First-principles data

AuCuZn [No. 156] / DFT-r2SCAN / lattice parameter a: 4.226 Å / c lattice constant: 2.764 Å / crystal density: 12.66 g/cm^3 / average nearest-neighbor distance: 2.547 Å
ScPt5P [No. 123] / DFT-HSE06 / cell volume per atom: 15.4 Å³ per atom
In3GaSe2S2 [No. 8], at a pressure of 1.5 GPa / HSE06+D3(BJ) / cell volume per atom: 22.1 Å³ per atom
V3Pd2 [No. 139] / r2SCAN+SOC / N(E) within ~0.2 eV of EF: 0.841 states/eV per atom